Calculated properties

C18H30Ni2O24Zn (C2)
functional: r²SCAN+U+rVV10
nearest neighbours (H–O): 0.97 Å
nearest neighbours (H–C): 1.08 Å
nearest neighbours (C–O): 1.26 Å
nearest neighbours (C–C): 1.39 Å
nearest neighbours (Zn–O): 2.00 Å
nearest neighbours (Ni–O): 2.02 Å

Ac3O10Os2 (C2/m), 189Os Mössbauer spectrum
functional: r²SCAN
isomer shift against a source of ¹⁸⁹Ir (Os): -0.73 mm/s

AgAuCuPt (P4mm)
functional: r²SCAN
states at Fermi level with spin-orbit coupling: 0.34 per eV per atom

CeCs3S6U2 (C2/m)
functional: r²SCAN+rVV10
formation energy: -1.88 eV/atom

Cl6MnNa2Tl (R3)
functional: r²SCAN+U+rVV10
mean Bader basin volume (Na): 9.4 Å³
mean Bader basin volume (Tl): 24.6 Å³
mean Bader basin volume (Mn): 11.7 Å³
mean Bader basin volume (Cl): 32.3 Å³

Ca3ThZr2N6 (C2/m)
functional: r²SCAN shifted to the HSE06 gap
refractive index at 589 nm (nearly perpendicular to the ab plane): 2.97
refractive index at 589 nm (along b): 3.24
refractive index at 589 nm (at 4° from a): 3.25

Gd2Pd3PtSn2 (P3m1), 155Gd Mössbauer spectrum
functional: r²SCAN
mean isomer shift against a source in SmPd3: 0.37 mm/s

Cs2Ba2NpO6 (C2/m)
functional: r²SCAN+U
mean Bader charge (Cs): 0.83 e
mean Bader charge (Ba): 1.55 e
mean Bader charge (Np): 2.74 e
mean Bader charge (O): -1.25 e

HfMnRu2 (Fm-3m)
functional: r²SCAN
formation energy: -0.44 eV/atom

CGa2Ta3 (P4132)
functional: r²SCAN
formation energy: -0.45 eV/atom

FePtInO6 (P42nm)
functional: r²SCAN+U
theoretical least direct gap: 0.27 eV
theoretical band gap with spin-orbit coupling: 0.15 eV

Al2Au3Hf2Ni (P3m1)
functional: r²SCAN
colour CIELAB (L*): 73
colour CIELAB (a*): -2
colour CIELAB (b*): -1
colour CIELAB (C*): 2